{"compound": "clean InAs(001) beta2(2x4)", "system": "reaction AsH2C(CH3)3(g) → AsHC(CH3)3* + H* (dissociative adsorption; AsHC(CH3)3 goes to the In atom and H to the As atom) at a threefold atom at the trench's edge and the dimer atom that it bears (bare In and bare As), 2.96 nm² cell", "method": "r2SCAN+rVV10", "As-In internuclear distance across the new bond in the optimized product structure [Å]": 2.62, "H-As internuclear distance across the new bond in the optimized product structure [Å]": 1.51}